Simulation summary

Formula, Symmetry, Method, Computed band gap [eV]
BaSr2As2, P-3m1, mTASK, 2.98
HfZr3N4, Pm-3m, HISS, 0.00